Simulation summary

r2SCAN+rVV10 predicts that an O atom (in O4Ru; bonded to Ru, and to C of the surface) of reacted RuO4 (turned into CH3O4Ru (with CH3 from the slab, on Si)) on (101) surface of α-cristobalite SiO₂ bearing 2.4 trimethylsiloxy and 2.4 OH groups per square nanometer (surface coverage 0.61 nm⁻²) (remark: one of several forms of this termination; other products may be lower) has a r(O-Ru) of 1.87 angstrom, an O–C bond length to the surface of 1.42 angstrom and a height z (z = 0 at the top heavy atom of the adsorbate-free surface) of -1.4 angstrom.
rev-vdW-DF2 gives cyclo[C(CH2CH3)(O)CCCHCH] adsorbed on Rh(211) a d_min(O–Rh), adsorbate O to surface Rh of 1.99 angstrom, a d_min(C–Rh), adsorbate C to surface Rh of 2.01 angstrom, a longest C-C bond length in the adsorbate of 1.57 angstrom and a C-O bond length of the adsorbed species of 1.40 angstrom.
r2SCAN ΔSCF on r2SCAN+rVV10 geometries predicts that a surface N atom (bonded to 2 H and Si, and to Al of the adsorbate; donating an H bond to N; level with the adsorbate-free surface's top heavy atom; one of 2 alike) beside the adsorbed product of the step N-AlMe2* + NH3 → N-AlMe(NH2)* + CH4 (earlier: AlMe3 monomer binds at N-H and loses Me as CH4) on (0001) face of beta-Si₃N₄ bearing 6.0 NH₂ and 6.0 NH species per square nanometre (surface coverage 0.67 nm⁻²) (remark: its lab check passed, but had no case like this; the product may have lower forms) has an E_B(N 1s) (adsorbate-free surface E_vac = 0, calibrated to one experimental line) of 402.85 eV, a N 1s binding energy shift relative to the substrate peak of 2.43 eV, an initial-state component of the N 1s binding energy shift with respect to the substrate line of 1.59 eV and a screening component of the substrate-referenced nitrogen 1s binding-energy shift of 0.84 eV.
DFT-r2SCAN gives an In atom (with a share of the trapped electrons; neighbours O at 2.06, 2.08 and 2.15 Å; nearest metal In at 2.77 Å; 2.06 Å from the defect) at an O vacancy holding one H (charge -1; as H on metal; the missing O was bonded to 2 In and 1 Zn; nearest metals In at 2.1 Å, In at 2.1 Å, Zn at 2.2 Å, Zn at 2.7 Å and Zn at 3.6 Å) in low-density amorphous structure of InGaZnO₄ at 4.75 grams per cubic centimetre (remark: not checked against measurements; a learned potential made the glass; metals trap two of the electrons, and in HSE06 such forms are almost never as stable as charge +1; without the cell's charged background, about 0.2 eV higher per unit of positive charge; with the core hole its sign may differ) an initial-state In 1s core-level binding energy shift relative to the In average in the defect-free film of 0.33 eV and a defect-induced initial-state shift in the In 1s binding energy of the same atom of 0.01 eV.
ωB97M-V//r2SCAN+rVV10 with a CCSD(T) cluster correction gives the reaction SiH2(g) + H* → SiH3* (insertion in a surface bond) at a surface Si atom on H-passivated Si(111) (surface supercell of 1.15 nm²) (remark: not checked against measurements; a structure isn't fully relaxed) an E_rxn (product vs. separated reactants) of -2.77 eV.
rev-vdW-DF2//r2SCAN+rVV10 predicts that (benzene)(1,3-cyclohexadiene)ruthenium adsorbed on a full inhibitor layer of bis(dimethylamino)dimethylsilane (bound by SiMe2(NMe2)2 → SiC6H17N2* + ½ H2; 1.9 per nm²), less one molecule per cell, on bare Ru(0001) (1.57 nm² cell) (remark: not checked against measurements) has a molecular ΔE_ads (negative for binding) of -1.63 eV.
DFT-HSE06 gives interstitial Cu in ferroelectric LiNbO3 (R3c) (with the pure elements as reservoirs) (remark: a lower state may be missing; an unsure finite-size correction; not checked against measurements) a formation energy in the +5 charge state with the Fermi level at the valence band maximum of -6.90 eV.
HSE06-D3//r2SCAN+rVV10 gives SiMe3F adsorbed on hydroxylated α-Al2O3(0001), with 15.3 bridging OH per nm² (molecularly adsorbed at 0.73 per nm²) (remark: not checked against measurements) an adsorption energy (negative if bound) of -0.60 eV.
HISS predicts that interstitial O in amorphous In-Ga-Zn oxide (In:Ga:Zn = 2:3:1) (at a site where it rests at charge 0 as a peroxide ion, with O bonded to In at 2.12 Å, In at 2.19 Å, and O bonded to Ga at 2.00 Å, Ga at 2.03 Å, Fermi level at the conduction band minimum, against ½O2) (remark: a learned potential made the glass; not checked against measurements, and a related check on crystals missed; one site in one model) has a formation energy of the defect in the 0 charge state of 1.08 eV and a formation energy of the defect in the -2 charge state of -2.37 eV.
RPBE on r2SCAN geometries gives the intrinsic stacking fault on (111) in a random fcc Cu0.917Mg0.083 alloy (without segregation) (remark: the same calculation in r2SCAN missed its lab check) a fault energy per unit area of 23.0 mJ/m².
transition-state theory on optB88-vdW//r2SCAN+rVV10 predicts that the reaction O-H* + APTES → O-Si(OEt)2(C3H8N)* + EtOH (APTES = (3-aminopropyl)triethoxysilane) on amorphous HfO₂ surface bearing 6.7 OH groups per nm² (in-plane cell area 1.19 nm², pressure of the gas 10 Pa) (remark: not checked against measurements; one patch of a glass that a learned potential made; with estimated vibrations) has an Arrhenius activation energy for desorption of the gaseous product at 250 °C of 0.69 eV and a log10 k in s⁻¹ for the product desorption step at 250 °C of 9.6.
transition-state theory on optB88-vdW//r2SCAN+rVV10 gives the reaction [CH2O]* + Mo(NtBu)2(NMe2)2 → NMe2* + [CH2O]Mo(NtBu)2(NMe2)* (Mo(NtBu)2(NMe2)2 = bis(tert-butylimido)bis(dimethylamido)molybdenum) at a full inhibitor layer of trimethoxy(propyl)silane (bound by Si(nPr)(OMe)3 → SiC5H13O2* + CH2O* + ½ H2; 2.0 per nm²), less one molecule per cell, on clean (110) surface of molybdenum (in-plane cell area 1.54 nm², pressure of the gas 10 Pa) (remark: not checked against measurements; the product can fall back, so it assumes a further step that takes 1 s; with estimated vibrations) a log10 of the net rate per site in s⁻¹ at 150 °C, for this reaction in the absence of competing ones of -4.0, a log10 of the net rate per site in s⁻¹ at 250 °C, for this reaction in the absence of competing ones of -6.3 and a log10 of the net rate per site in s⁻¹ at 350 °C, for this reaction in the absence of competing ones of -8.4.
RPBE on r2SCAN+rVV10 geometries predicts that single Nb atom on freestanding pristine monolayer 1T-ZrS₂ (remark: the same calculation in r2SCAN+rVV10 missed its lab check; may not be converged) has a binding energy at the most stable site, relative to the free atom (positive = bound) of 4.92 eV and a saddle-point energy for passing through, measured from the free-atom limit of -2.71 eV.
r2SCAN+rVV10 gives a free-standing (110) film of 8 cation layers cut from polar orthorhombic (Pca21) ZrO2 (polar axis c, with 3 × (O added as a peroxide) on each face per 37 Å² cell) (remark: the same calculation in HSE06 missed its lab check; the k-mesh can miss a band edge) a mean bulk-based ionization potential (IP) of the top and bottom surfaces of 8.09 eV.
r2SCAN+rVV10 gives 3-atom copper cluster on the (110) surface of tungsten (lowest in energy among the flat-lying isomers) a shortest Cu-Cu distance in the cluster of 2.52 angstrom, a shortest interatomic distance to W in the surface of 2.49 angstrom, a net Bader charge of the cluster of -0.71 e, a total Hirshfeld spin moment of the cluster of 0.0 μB and an adhesion energy relative to the free cluster frozen in its supported geometry (positive = bound) of 9.15 eV.
PBE0-D3(BJ)//ωB97X-D3(BJ) gives the gas-phase dissociation MeCpH → C6H7 (SMILES [CH2]C1=CC=CC1) + H (parent molecule: 1-methylcyclopentadiene) (remark: not checked against measurements) a bond dissociation energy (BDE) at 0 K of 3.28 eV.
ωB97M-V//ωB97X-D3(BJ) gives gaseous CH3CH(CH)CH3 (remark: not checked against measurements) an adiabatic ionization energy (rearranged cation) of 5.50 eV.
DFT-r2SCAN gives Snᵢ migration in wurtzite aluminum nitride (P6₃mc) (path: the lowest for long-range travel within one plane, charge 0) (remark: depends on the cell's size; a rival form or path lies close; not checked against measurements) a migration energy E_m at ΔV/V_0 = -1.5% (hydrostatic) of 1.364 eV, a migration energy E_m at ΔV/V_0 = +1.5% (hydrostatic) of 1.337 eV, an E_m at -2% biaxial (001) in-plane strain of 0.805 eV, an E_m at +2% biaxial (001) in-plane strain of 1.726 eV, a diffusion barrier for the most favourable orientation under uniaxial [100] loading, strain -1% of 1.315 eV and a diffusion barrier for the most favourable orientation under uniaxial [100] loading, strain +1% of 1.426 eV.
RPBE//rev-vdW-DF2 gives the reaction AlH(Cp)* → AlH* + (Cp)* on Al/Sc-terminated Al3Sc(111) an E_TS − E_IS, with the adsorbed reactant as initial state of 0.74 eV.
r2SCAN+rVV10 predicts that CaHfO₃ (perovskite) ((111)-oriented film under +2% biaxial strain, space group P21/c) (remark: not checked against measurements) has a calculated band gap E_g of 5.00 eV.
r2SCAN-D4/SMD//B3LYP-D4 gives the aqueous cleavage of the Si-O bond of Si(OH)3-OSi(OH)3 (a cluster model of SiO2) by water (2 further explicit waters, in pure water, associative path) (remark: this method missed its lab check; in ωB97M-V/SMD it lies below a neighboring minimum, so is no barrier from that side) a G(TS1) − G(separated reactants) for Si–O formation at 25 °C of 50.3 kJ mol⁻¹ and a TS2 free energy referenced to the free reactants (H-transfer step, T = 25 °C) of 67.7 kJ mol⁻¹.
DFT-r2SCAN gives an O atom (bonded to 1 In and 2 Ga at 1.82 to 2.09 Å) in amorphous In-Ga-Zn oxide (In:Ga:Zn = 1:3:2) (defect-free, quenched sample 2) (remark: such values missed their lab check; a learned potential made the glass) a ¹⁷O QCC (C_Q) of 4.47 MHz and an EFG asymmetry parameter η of 0.07.
DFT-r2SCAN gives a Zn atom (bonded to 4 O; 3.87 Å from the defect) at an O vacancy holding one H (charge -1; as H on metal; the missing O was bonded to 2 In and 2 Zn; nearest metals Zn at 1.6 Å, In at 1.9 Å, Zn at 2.3 Å, In at 2.8 Å and Zn at 3.5 Å) in amorphous indium gallium zinc oxide with an atomic ratio of In:Ga:Zn = 1:1:2 (remark: such values missed their lab check; a learned potential made the glass; metals trap two of the electrons, and in HSE06 such forms are almost never as stable as charge +1) an electric quadrupole interaction constant C_Q(⁶⁷Zn) of 21.3 MHz and an EFG asymmetry parameter η of 0.27.
LAK + Landauer transport predicts that N solute at the fcc Cu Σ3 (112)[11̄0] STGB (interstitial solute, 6.39×10¹⁴ atoms/cm²) (remark: the same calculation in r2SCAN missed its lab check on pure metals' clean boundaries; the solute changed the boundary's structure; may not be converged) has a RA_doped − RA_clean of 0.713 fΩ m², an areal resistance of 0.822 fΩ m², a mean electron reflectivity of 48.1 % and a specific Landauer conductance (per unit area) of 0.5848 ×10¹⁵ S/m².